First-principles data

At the r2SCAN+rVV10 level, a P atom (bonded to 3 H, and to Hf of the surface) of intact adsorbed PH3 on hydroxylated (001) surface of monoclinic HfO₂ with 7.6 bridging OH groups per nm² (adsorbed at an areal density of 0.95/nm²) shows a smallest bonded P–H distance of 1.41 Å, a maximum P–H bond length of 1.42 Å, an adsorbate–substrate bond distance d(P–Hf) of 2.96 Å and a vertical position with respect to the top non-H surface atom prior to adsorption of 1.6 Å.